With optPBE-vdW, we obtain for Ta$_{4}$CoIr$_{3}$Ge$_{4}$ in R3m (remark: doubtful: it includes the strain energy of another functional's geometry) an energy of mixing from TaCoGe and TaIrGe in the P-43m structure of 11.04 meV/atom.